P-6m2 InSe(0001) on P-421m BaSe3(101) by r²SCAN+rVV10 with HSE06 band edges => barrier height for holes going from InSe to BaSe₃ -0.279 eV, barrier height for electrons going from BaSe₃ to InSe -1.04 eV
P63/mmc WS2(0001) on Pmn21 AgCd2GaS4(110) by r²SCAN+rVV10 => work of separation 0.245 J m⁻², shortest nearest-neighbour distance across the interface 3.13 angstrom, dipole-induced potential shift at the interface -0.103 eV
Ba₃SnO(100) (Pm3̄m)/MoP(0001) (P6̄m2) stack, lattice match 3 by r²SCAN+rVV10 => work of separation 2.50 J m⁻², shortest nearest-neighbour distance across the interface 3.06 angstrom, junction contact potential -3.16 eV
AlAs(110)/Mo interface by r²SCAN with HSE06 band edges (remark: this method failed a lab check: a barrier's change between two contacts on one III–V crystal; this method failed a lab check: a barrier's change between two nitrides or other such compounds on Si or Ge) => Φ_Bn 0.819 eV, Φ_Bp 1.17 eV
P63mc CdSe(10-10) on P63/mmc BaAgP(10-10), fit 2 by r²SCAN+rVV10 => work of separation 0.561 J m⁻², shortest nearest-neighbour distance across the interface 2.72 angstrom, dipole-induced potential shift at the interface 0.878 eV
V₃Sb(100) (Pm3̄n)/La(100) (Fm3̄m) stack, lattice match 2 by r²SCAN+rVV10 => work of separation 2.46 J m⁻², shortest nearest-neighbour distance across the interface 2.41 angstrom, junction contact potential 0.724 eV
InAs(001)/MoSi₂ interface by r²SCAN with HSE06 band edges (remark: this method failed a lab check: a barrier's change between two contacts on one III–V crystal; this method failed a lab check: a barrier's change between two nitrides or other such compounds on Si or Ge) => Φ_Bn -0.262 eV, Φ_Bp 0.512 eV
AuSn(101̄0) (P6₃/mmc)/AgInSe₂(101) (I4̄2d) stack by r²SCAN+rVV10 => shortest nearest-neighbour distance across the interface 2.66 angstrom, dipole-induced potential shift at the interface -0.542 eV
NbN(101̄1) (P6̄m2)/BeO(101̄0) (P6₃mc) stack, lattice match 2 by r²SCAN+rVV10 => shortest nearest-neighbour distance across the interface 2.22 angstrom, dipole-induced potential shift at the interface 0.196 eV
Cu(001) on TiO2(001) (anatase structure) by r²SCAN+rVV10 => separation between the metal and substrate slabs 1.78 angstrom
GaSe(0001) (P6̄m2) on an Al₅C₃N(0001) (P6₃/mmc) substrate by r²SCAN+rVV10 with HSE06 band edges => barrier height for holes going from GaSe to Al₅C₃N -0.633 eV, barrier height for electrons going from Al₅C₃N to GaSe -1.15 eV
Sr₂Nb₂O₇(010) (Cmc2₁)/YScO₃(001) (Pnma) stack by r²SCAN+rVV10 => work of separation 1.35 J m⁻², shortest nearest-neighbour distance across the interface 2.36 angstrom, dipole-induced potential shift at the interface -0.931 eV
PtS(112) (P4₂/mmc) on a TaON(100) (P2₁/c) substrate, lattice match 2 by r²SCAN+rVV10 with HSE06 band edges => barrier height for holes going from PtS to TaON 2.62 eV, barrier height for electrons going from TaON to PtS 1.11 eV
Au(111) (Fm3̄m)/NiSb₂(010) (Pnnm) stack by r²SCAN+rVV10 => work of separation 1.60 J m⁻², shortest nearest-neighbour distance across the interface 2.65 angstrom, junction contact potential 0.516 eV
LaSe(100) (Fm3̄m)/Ba₂ZrO₄(001) (I4/mmm) stack by r²SCAN+rVV10 (remark: this method failed a lab check: work of separation) => work of separation 1.25 J m⁻²
IrO₂(110) contact to SnS monolayer by r²SCAN+rVV10 (remark: the sheet didn't stay whole) => work of separation without relaxation 2.60 J m⁻², sheet-to-surface distance 1.53 angstrom, contact work function 6.08 eV, change in E_vac after adding the 2D layer -1.81 eV
Ac₂O₃(0001) (P3̄m1) on a MoTe₂(0001) (P6₃/mmc) substrate by r²SCAN+rVV10 with HSE06 band edges => barrier height for holes going from Ac₂O₃ to MoTe₂ -0.707 eV, barrier height for electrons going from MoTe₂ to Ac₂O₃ 2.97 eV
In0.125Ga0.875Sb/In0.25Ga0.75Sb on GaSb(001) by HSE06 + spin-orbit coupling => barrier height for electrons going from In₀.₁₂₅Ga₀.₈₇₅Sb to In₀.₂₅Ga₀.₇₅Sb -0.0192 eV, barrier height for holes going from In₀.₁₂₅Ga₀.₈₇₅Sb to In₀.₂₅Ga₀.₇₅Sb -0.0341 eV, calculated band gap of In₀.₁₂₅Ga₀.₈₇₅Sb 0.453 eV, calculated band gap of In₀.₂₅Ga₀.₇₅Sb 0.400 eV
Fm-3m TiN(100) on P21/c As2Se3(010) by r²SCAN+rVV10 => shortest nearest-neighbour distance across the interface 2.69 angstrom, dipole-induced potential shift at the interface -1.92 eV
Fm-3m Li2Se(110) on Cc Cu2GeS3(010) by r²SCAN+rVV10 with HSE06 band edges => barrier height for holes going from Li₂Se to Cu₂GeS₃ -1.14 eV, barrier height for electrons going from Cu₂GeS₃ to Li₂Se 1.30 eV
SrS(100) (Fm3̄m)/MgB₄(001) (Pnma) stack by r²SCAN+rVV10 => work of separation 1.00 J m⁻², shortest nearest-neighbour distance across the interface 2.27 angstrom, dipole-induced potential shift at the interface -1.91 eV
BaSiO₃(001) (P2₁2₁2₁)/TeO₂(100) (P4₁2₁2) stack by r²SCAN+rVV10 => work of separation 0.741 J m⁻², shortest nearest-neighbour distance across the interface 2.14 angstrom, dipole-induced potential shift at the interface -0.486 eV
Ta(110) (Im3̄m)/ZnGa₂O₄(110) (Fd3̄m) stack by r²SCAN+rVV10 (remark: this method failed a lab check: work of separation) => work of separation 2.99 J m⁻²
GaP/AlₓGa₁₋ₓP (x = 0.5625) heterostructure, pseudomorphic on GaP(001) by HSE06 + spin-orbit coupling => barrier height for electrons going from GaP to Al₀.₅₆₂₅Ga₀.₄₃₇₅P -0.338 eV, barrier height for holes going from GaP to Al₀.₅₆₂₅Ga₀.₄₃₇₅P 0.331 eV, calculated band gap of GaP 2.22 eV, calculated band gap of Al₀.₅₆₂₅Ga₀.₄₃₇₅P 2.21 eV